Calculated properties

Task: estimate the PET-MAD-S 1.6 (machine-learned potential) result for trigonal ordered AlP0.5Sb0.5 [P3m1] (on the lattice of Ga2PSb).
Answer: incompressibility 67 GPa

Task: estimate the EAM (force field) result for Ta5Ni [Cmmm].
Answer: incompressibility 161 GPa